Task: estimate the DFT (r2SCAN) result for Ti8Si in P6/mmm.
Answer: theoretical density 4.68 g/cm³, energy above the convex hull of competing phases 95 meV atom⁻¹, E_coh per atom 4.83 eV/atom and density of states at the Fermi energy 0.55 per eV per atom